Relaxed structures from a DFT study of Sc on Si's site at the Si core of the 30° Shockley partial in SiC (F-43m)

They can include metastable forms and reference structures, such as a clean host or a free molecule. Learned potentials proposed many of the starting structures, and made any amorphous part.

The defect in the dipole's cell (C288ScSi287, charge +1), relaxed in r2SCAN:
576
Lattice="16.4965 -15.1155 0.7512 15.6266 15.1155 -0.6638 0 0 12.3218" pbc="T T T"
C 9.607 7.228 -0.271
Si 20.338 5.35 -0.158
C 20.32 7.227 -0.169
Si 11.403 7.851 -0.191
Si 22.09 7.861 -0.226
C 11.421 9.747 -0.175
Si 13.271 2.825 -0.086
Si 18.614 2.831 -0.065
C 13.222 4.711 -0.139
C 18.571 4.714 -0.115
Si 15.001 5.338 -0.118
C 14.985 7.225 -0.133
Si 16.765 7.851 -0.128
C 16.77 9.737 -0.109
Si 13.219 10.368 -0.117
Si 18.548 10.362 -0.126
C 18.57 12.247 -0.078
C 13.268 12.263 -0.054
Si 11.667 0.3 0.044
Si 16.935 0.312 0.045
C 16.853 2.197 -0.043
Si 15.073 12.896 -0.031
C 9.975 -0.363 0.116
C 15.175 -0.319 0.059
Si 9.988 -2.252 0.228
Si 20.63 -2.191 0.196
C 22.519 -5.336 0.324
C 24.326 -2.752 0.346
Si 8.252 -4.814 0.364
Si 24.314 -4.682 0.392
C 8.273 -2.995 0.358
C 6.462 -5.391 0.452
Si 4.708 -2.234 0.543
Si 26.19 -2.178 0.615
C 4.739 -0.338 0.653
Si 3.054 0.319 0.735
C 31.701 -0.323 0.829
C 26.513 -0.35 0.858
Si 29.958 0.318 0.86
C 3.24 2.21 0.906
Si 5.062 2.819 0.971
Si 26.524 2.91 1.111
C 5.099 4.712 1.057
C 26.562 4.78 1.159
Si 6.905 5.315 1.191
Si 8.706 7.867 1.243
C 7.37 -0.502 1.256
C 8.786 2.144 1.318
C 24.763 2.433 1.275
C 10.525 4.701 1.331
Si 22.995 5.389 1.289
C 22.984 7.254 1.299
Si 10.565 2.808 1.387
Si 21.264 2.851 1.415
C 15.902 4.711 1.432
C 21.235 4.731 1.376
Si 12.313 5.333 1.383
Si 17.674 5.34 1.423
C 12.303 7.225 1.364
C 17.656 7.224 1.408
Si 14.091 7.85 1.403
Si 19.43 7.852 1.38
C 14.105 9.741 1.424
C 19.429 9.731 1.396
Si 15.893 10.367 1.441
C 14.179 2.195 1.479
C 19.514 2.204 1.484
Si 15.948 2.826 1.482
C 15.935 12.259 1.499
Si 17.725 12.894 1.489
C 23.007 -0.354 1.592
C 12.524 -0.325 1.623
C 17.848 -0.319 1.602
Si 9.002 0.268 1.571
Si 14.277 0.31 1.59
Si 19.603 0.319 1.574
C 14.411 -12.903 1.675
Si 16.196 -12.27 1.659
C 16.234 -10.382 1.724
Si 18.021 -9.756 1.738
Si 16.219 -4.718 1.74
C 16.172 -2.833 1.694
Si 12.608 -2.209 1.708
Si 17.94 -2.205 1.693
Si 12.7 -9.725 1.768
C 18.03 -7.867 1.764
C 12.695 -7.849 1.792
Si 14.468 -7.226 1.762
Si 19.816 -7.245 1.802
C 19.803 -5.357 1.786
C 14.446 -5.345 1.752
Si 10.887 -4.733 1.814
Si 21.587 -4.73 1.836
C 10.854 -2.853 1.78
C 21.54 -2.851 1.78
Si 7.359 -2.303 1.838
Si 23.307 -2.175 1.799
C 23.414 -7.889 1.922
Si 9.135 -7.245 1.893
C 9.124 -5.379 1.907
Sc 24.891 0.445 1.884
C 25.216 -5.334 1.968
Si 5.575 -4.762 2.006
C 5.59 -2.892 2.033
Si 27.022 -4.737 2.106
Si 5.801 0.273 2.11
C 27.063 -2.842 2.177
Si 28.889 -2.231 2.247
C 2.198 -0.327 2.269
Si 0.456 0.316 2.314
C 29.081 -0.336 2.408
Si 27.4 0.335 2.423
C 5.991 2.153 2.502
C 27.391 2.222 2.624
Si 25.665 5.389 2.72
Si 7.818 2.742 2.781
Si 23.867 2.958 2.812
C 7.814 4.662 2.768
C 23.877 4.801 2.837
Si 9.607 5.317 2.843
C 9.607 7.226 2.81
C 13.218 4.707 2.942
Si 20.337 5.353 2.92
C 14.986 7.224 2.947
C 20.321 7.232 2.91
Si 11.403 7.85 2.891
Si 22.091 7.871 2.852
C 11.419 9.748 2.907
C 11.482 2.183 2.97
C 16.853 2.197 3.035
C 22.154 2.23 2.969
Si 13.264 2.819 2.996
Si 18.611 2.832 3.013
C 18.571 4.716 2.964
Si 15 5.335 2.963
Si 16.767 7.851 2.952
C 16.777 9.74 2.971
Si 13.218 10.364 2.966
Si 18.559 10.367 2.953
C 13.263 12.258 3.032
C 18.602 12.258 3.001
C 15.189 -0.321 3.135
Si 11.584 0.302 3.136
Si 16.94 0.311 3.123
Si 22.196 0.345 3.074
Si 15.065 12.893 3.053
C 17.065 -12.904 3.19
Si 13.548 -12.256 3.232
Si 18.863 -12.275 3.206
C 13.509 -2.841 3.247
Si 15.269 -2.206 3.221
C 9.79 -0.344 3.216
C 20.475 -0.316 3.173
C 13.572 -10.373 3.294
C 18.907 -10.385 3.28
Si 20.703 -9.767 3.338
Si 15.353 -9.746 3.274
C 15.354 -7.86 3.298
Si 11.803 -7.232 3.344
Si 17.136 -7.235 3.301
C 11.784 -5.357 3.339
C 17.117 -5.348 3.29
Si 13.551 -4.722 3.293
Si 18.897 -4.725 3.309
C 18.848 -2.836 3.261
Si 9.943 -2.219 3.313
Si 20.62 -2.207 3.279
C 10.031 -7.866 3.407
C 20.719 -7.87 3.357
Si 22.513 -7.249 3.435
C 22.514 -5.341 3.405
Si 8.216 -4.734 3.45
C 8.179 -2.818 3.45
C 24.306 -2.766 3.425
C 6.454 -5.373 3.532
Si 24.306 -4.697 3.471
Si 4.77 -2.243 3.619
Si 26.143 -2.217 3.694
C 4.952 -0.35 3.71
Si 3.155 0.303 3.799
C 26.276 -0.287 3.899
C 31.672 -0.325 3.92
Si 29.941 0.324 3.967
C 3.265 2.197 3.981
Si 5.077 2.808 4.044
C 5.105 4.707 4.13
Si 26.554 2.903 4.202
C 26.546 4.762 4.241
Si 6.907 5.314 4.268
Si 8.707 7.866 4.323
C 8.752 2.126 4.417
C 24.776 2.303 4.363
C 10.518 4.692 4.414
Si 22.981 5.404 4.38
C 12.302 7.222 4.444
C 22.978 7.263 4.377
Si 10.552 2.794 4.474
Si 21.248 2.855 4.505
C 15.902 4.71 4.512
C 21.228 4.733 4.457
Si 12.31 5.327 4.465
Si 17.674 5.34 4.503
C 17.656 7.222 4.489
Si 14.091 7.847 4.484
Si 19.429 7.85 4.462
C 14.106 9.739 4.504
C 19.428 9.728 4.48
Si 15.895 10.366 4.52
Si 24.782 0.513 4.606
C 14.181 2.194 4.557
C 19.502 2.205 4.565
Si 15.949 2.825 4.562
C 15.938 12.257 4.573
Si 17.728 12.894 4.561
Si 16.192 -12.266 4.742
C 12.531 -0.328 4.67
C 17.824 -0.321 4.687
C 23.178 -0.297 4.705
Si 14.281 0.308 4.651
Si 19.566 0.32 4.672
C 14.402 -12.899 4.759
C 16.231 -10.379 4.805
Si 18.02 -9.751 4.819
C 18.031 -7.862 4.845
Si 14.465 -7.23 4.844
C 14.443 -5.348 4.835
Si 16.216 -4.721 4.823
C 10.855 -2.858 4.835
C 16.166 -2.836 4.777
Si 12.608 -2.213 4.775
Si 17.931 -2.206 4.777
Si 8.93 0.261 4.823
Si 12.696 -9.733 4.851
C 12.689 -7.857 4.875
Si 19.819 -7.24 4.883
C 19.809 -5.346 4.867
Si 10.887 -4.737 4.881
Si 21.596 -4.718 4.918
C 21.563 -2.818 4.862
Si 23.349 -2.19 4.911
C 23.415 -7.89 5.001
Si 9.133 -7.247 4.954
C 9.124 -5.383 4.952
C 25.214 -5.333 5.048
Si 5.572 -4.767 5.098
C 5.578 -2.901 5.146
Si 7.338 -2.297 5.099
Si 27.019 -4.73 5.184
C 27.048 -2.817 5.251
Si 28.875 -2.22 5.325
C 2.21 -0.324 5.314
Si 0.464 0.316 5.371
Si 5.726 0.29 5.363
C 28.992 -0.318 5.469
Si 27.275 0.366 5.57
C 5.96 2.177 5.6
C 7.343 -0.491 5.68
C 27.382 2.239 5.718
C 7.809 4.671 5.85
Si 25.655 5.393 5.807
Si 7.8 2.758 5.872
Si 23.857 2.941 5.929
C 23.873 4.79 5.894
Si 9.605 5.319 5.925
C 9.608 7.228 5.89
Si 22.087 7.865 5.935
C 11.5 2.185 6.048
C 22.142 2.227 6.041
C 13.222 4.71 6.022
C 18.568 4.715 6.047
Si 15.002 5.336 6.044
Si 20.333 5.352 6.005
C 14.986 7.223 6.028
C 20.319 7.228 5.992
Si 16.766 7.85 6.033
Si 11.403 7.853 5.968
C 11.42 9.755 5.981
Si 13.22 10.37 6.043
Si 18.549 10.362 6.034
C 16.849 2.196 6.119
Si 13.271 2.824 6.075
Si 18.608 2.833 6.099
C 16.772 9.736 6.052
C 18.572 12.246 6.083
C 13.265 12.266 6.102
Si 15.07 12.896 6.127
C 15.169 -0.321 6.221
C 20.474 -0.31 6.218
Si 11.667 0.3 6.205
Si 16.926 0.311 6.209
Si 22.197 0.347 6.182
C 17.068 -12.904 6.264
Si 13.543 -12.255 6.321
Si 18.867 -12.275 6.28
C 13.498 -2.837 6.329
C 18.85 -2.834 6.339
Si 15.26 -2.206 6.303
C 9.975 -0.364 6.277
C 13.568 -10.373 6.376
C 18.909 -10.385 6.354
Si 20.706 -9.769 6.414
Si 15.351 -9.746 6.356
C 15.354 -7.861 6.379
C 20.721 -7.871 6.436
Si 11.797 -7.229 6.426
Si 17.136 -7.235 6.382
C 11.774 -5.352 6.42
C 17.118 -5.348 6.371
Si 13.545 -4.72 6.375
Si 18.898 -4.722 6.39
Si 9.988 -2.252 6.389
Si 20.619 -2.197 6.361
C 10.021 -7.854 6.485
Si 22.515 -7.248 6.515
C 22.516 -5.338 6.486
Si 8.251 -4.814 6.524
C 8.273 -2.995 6.519
C 24.314 -2.772 6.512
C 6.461 -5.39 6.612
Si 24.311 -4.698 6.558
Si 4.709 -2.234 6.703
Si 26.141 -2.188 6.791
C 4.741 -0.338 6.813
Si 3.058 0.319 6.895
C 26.282 -0.279 7.045
C 31.679 -0.321 6.982
Si 29.931 0.324 7.032
C 3.242 2.211 7.067
Si 5.063 2.82 7.132
C 5.1 4.713 7.218
Si 26.522 2.908 7.295
C 26.543 4.77 7.323
C 7.371 -0.502 7.417
C 24.746 2.359 7.425
Si 6.906 5.316 7.352
Si 8.708 7.867 7.406
C 8.787 2.144 7.479
Si 10.566 2.808 7.548
C 10.525 4.701 7.492
C 21.231 4.732 7.538
Si 12.313 5.333 7.543
Si 22.986 5.398 7.46
C 12.303 7.226 7.522
C 22.981 7.259 7.457
Si 19.429 7.852 7.543
C 14.179 2.195 7.641
C 19.508 2.205 7.646
Si 15.947 2.826 7.646
Si 21.256 2.854 7.592
C 15.901 4.711 7.594
Si 17.673 5.341 7.586
C 17.656 7.224 7.57
Si 14.092 7.851 7.563
C 14.105 9.743 7.583
C 19.43 9.732 7.558
Si 15.894 10.368 7.6
Si 17.725 12.894 7.647
C 23.078 -0.31 7.696
Si 9.002 0.268 7.732
Si 19.584 0.321 7.747
C 15.936 12.26 7.655
C 14.404 -12.9 7.836
Si 16.194 -12.269 7.82
C 12.523 -0.326 7.785
C 17.836 -0.319 7.764
Si 14.276 0.309 7.753
Si 24.71 0.539 7.757
C 16.232 -10.381 7.884
Si 18.021 -9.754 7.899
Si 12.693 -9.731 7.933
C 18.031 -7.864 7.925
Si 14.465 -7.229 7.924
C 14.444 -5.347 7.913
C 19.809 -5.348 7.947
Si 16.217 -4.72 7.902
C 10.854 -2.853 7.941
C 16.169 -2.835 7.855
C 21.553 -2.825 7.94
Si 12.607 -2.21 7.87
Si 17.936 -2.205 7.857
C 12.689 -7.855 7.953
Si 19.819 -7.24 7.963
Si 10.886 -4.734 7.975
Si 21.594 -4.718 7.999
Si 7.36 -2.303 7.999
Si 23.329 -2.169 7.972
C 23.416 -7.887 8.083
Si 9.134 -7.245 8.055
C 9.123 -5.379 8.067
C 25.219 -5.333 8.13
Si 5.575 -4.761 8.167
C 5.59 -2.891 8.194
Si 27.024 -4.729 8.263
C 27.063 -2.825 8.325
Si 5.802 0.273 8.27
Si 28.887 -2.216 8.403
C 2.197 -0.326 8.423
C 29.03 -0.318 8.542
Si 0.455 0.318 8.467
Si 27.307 0.343 8.638
C 5.992 2.153 8.662
C 27.381 2.232 8.79
Si 7.819 2.743 8.942
C 7.814 4.663 8.929
Si 25.66 5.392 8.892
Si 23.885 2.958 9.009
C 23.875 4.805 8.982
Si 9.607 5.318 9.004
C 9.608 7.227 8.971
Si 11.403 7.852 9.048
Si 22.091 7.873 9.015
C 11.482 2.184 9.131
C 22.162 2.227 9.125
C 13.218 4.708 9.103
C 18.571 4.717 9.126
Si 15 5.336 9.125
Si 20.337 5.354 9.086
C 14.986 7.225 9.108
C 20.321 7.233 9.072
Si 16.767 7.852 9.114
C 11.421 9.749 9.061
C 16.776 9.741 9.132
Si 13.218 10.37 9.123
Si 18.558 10.368 9.114
C 16.853 2.198 9.198
Si 13.264 2.819 9.158
Si 18.613 2.834 9.18
C 13.265 12.264 9.184
C 18.601 12.259 9.161
Si 15.065 12.898 9.208
C 17.066 -12.903 9.348
C 15.189 -0.321 9.299
C 20.486 -0.31 9.309
Si 11.584 0.302 9.298
Si 16.939 0.312 9.288
Si 22.218 0.336 9.254
Si 13.538 -12.257 9.398
Si 18.863 -12.274 9.365
C 18.908 -10.383 9.44
Si 15.351 -9.745 9.435
C 13.509 -2.84 9.409
C 18.853 -2.833 9.421
Si 15.269 -2.206 9.384
Si 20.626 -2.197 9.445
C 9.791 -0.343 9.378
C 13.568 -10.372 9.455
Si 20.705 -9.764 9.498
C 15.355 -7.859 9.459
C 20.722 -7.866 9.517
Si 11.802 -7.232 9.507
Si 17.136 -7.233 9.462
C 11.785 -5.357 9.5
C 17.119 -5.346 9.451
Si 13.551 -4.722 9.455
Si 18.9 -4.72 9.471
Si 9.944 -2.219 9.474
C 10.031 -7.863 9.567
Si 22.517 -7.242 9.596
C 22.521 -5.33 9.565
Si 8.217 -4.734 9.611
Si 24.317 -4.683 9.634
C 8.179 -2.818 9.611
C 24.331 -2.749 9.581
C 6.454 -5.371 9.693
Si 4.77 -2.242 9.78
Si 26.182 -2.192 9.873
C 4.951 -0.35 9.869
Si 3.153 0.304 9.957
C 31.677 -0.322 10.063
Si 29.941 0.325 10.11
C 3.264 2.198 10.14
C 26.43 -0.317 10.162
Si 24.782 0.529 10.161
Si 5.077 2.809 10.204
C 5.106 4.708 10.29
Si 26.545 2.909 10.377
C 26.553 4.774 10.405
Si 6.907 5.316 10.428
C 24.788 2.343 10.515
Si 22.988 5.401 10.54
C 22.98 7.263 10.536
Si 8.707 7.87 10.484
C 8.752 2.126 10.578
Si 10.552 2.795 10.635
C 10.517 4.692 10.575
C 21.232 4.732 10.616
Si 12.309 5.329 10.625
C 12.301 7.223 10.603
Si 14.09 7.85 10.644
Si 19.429 7.851 10.623
C 19.427 9.729 10.642
C 14.182 2.195 10.718
C 19.512 2.206 10.725
Si 15.95 2.826 10.724
Si 21.265 2.85 10.671
C 15.902 4.711 10.674
Si 17.675 5.34 10.665
C 17.656 7.223 10.651
C 14.105 9.742 10.663
Si 15.893 10.369 10.68
C 15.936 12.26 10.732
Si 17.726 12.895 10.721
C 12.532 -0.328 10.832
C 17.838 -0.318 10.846
C 23.211 -0.269 10.805
Si 14.282 0.309 10.814
Si 19.589 0.32 10.831
C 14.406 -12.896 10.913
Si 16.191 -12.265 10.899
C 16.17 -2.834 10.938
Si 12.608 -2.212 10.936
Si 17.937 -2.203 10.938
C 16.234 -10.377 10.964
Si 12.697 -9.728 11.015
Si 18.021 -9.749 10.979
C 12.692 -7.852 11.036
C 18.033 -7.86 11.005
Si 14.467 -7.228 11.006
Si 19.822 -7.236 11.044
C 14.445 -5.345 10.996
C 19.815 -5.341 11.028
Si 10.888 -4.735 11.042
Si 16.218 -4.718 10.984
C 10.855 -2.857 10.996
C 21.576 -2.809 11.019
Si 8.93 0.261 10.984
Si 9.134 -7.245 11.117
C 9.125 -5.381 11.113
Si 21.603 -4.706 11.079
Si 23.368 -2.144 11.054
C 23.416 -7.888 11.161
C 25.218 -5.331 11.209
Si 5.572 -4.768 11.26
Si 27.026 -4.736 11.344
C 5.577 -2.901 11.307
Si 7.337 -2.296 11.261
C 27.073 -2.849 11.408
Si 28.89 -2.209 11.486
C 2.21 -0.324 11.472
Si 0.463 0.316 11.525
Si 5.724 0.29 11.524
C 29.066 -0.313 11.623
Si 27.325 0.337 11.709
C 7.342 -0.49 11.841
C 5.958 2.177 11.761
C 27.399 2.235 11.871
Si 7.799 2.758 12.032
C 7.808 4.671 12.01
C 23.878 4.79 12.048
Si 25.657 5.395 11.969
Si 23.898 2.914 12.082
Si 9.604 5.32 12.085
C 11.499 2.185 12.209
C 22.163 2.23 12.203
Si 22.28 0.348 12.338
C 17.068 -12.904 12.423
Si 18.866 -12.275 12.44
C 20.512 -0.302 12.369
Si 13.542 -12.256 12.478
C 13.576 -10.37 12.536
C 18.909 -10.385 12.515
Si 15.354 -9.744 12.515
C 15.358 -7.859 12.54
Si 17.138 -7.233 12.542
C 17.121 -5.346 12.531
Si 13.547 -4.718 12.535
C 13.5 -2.835 12.49
C 18.856 -2.831 12.498
Si 15.264 -2.204 12.464
Si 20.706 -9.769 12.574
C 20.722 -7.87 12.596
C 10.024 -7.849 12.648
Si 11.799 -7.226 12.588
C 11.776 -5.348 12.581
Si 18.901 -4.72 12.55
Si 22.516 -7.245 12.674
